Calculated properties

formula & system & method & remark & polymorph energy of the bulk from which the slab was cut, measured from the monoclinic (P21/c) bulk [meV per cation] \\
\hline
freestanding (010)-oriented Hf0.5Zr0.5O2 thin film 6 cation layers thick, cut from the ferroelectric orthorhombic Pca2_1 phase & c-axis polarization, plane-by-plane Hf/Zr alternation, top and bottom each with 2 × (2 F in place of one O) per 27 Å² cell & PBEsol on r2SCAN+rVV10 geometries & not checked against measurements & 55.2 \\
freestanding (001)-oriented ZrO2 thin film 6 cation layers thick, cut from the ferroelectric orthorhombic Pca2_1 phase & polar axis along c, uptake of 2 H2O per face per 27 Å² cell, face polarity as cut & one-shot HSE06 on r2SCAN+rVV10 orbitals and geometries & not checked against measurements & 62.4 \\
slab model of the tetragonal HfO2 (101) surface (P42/nmc, free-standing, 5 cation layers) & hkl in the 3.6 × 3.6 × 5.2 Å cell setting, 3 H2O/45 Å² adsorbed on each face & LDA on r2SCAN+rVV10 geometries & not checked against measurements & 114.6 \\